r2SCAN+rVV10 gives the I_Sc[0] defect (6-fold site) in rhombohedral Sc7NiI12 (space group R-3) (calculated in a cell of 40 atoms) a net spin magnetisation per cell of 2 μ_B and a maximum site-projected spin moment of 0.111 μ_B.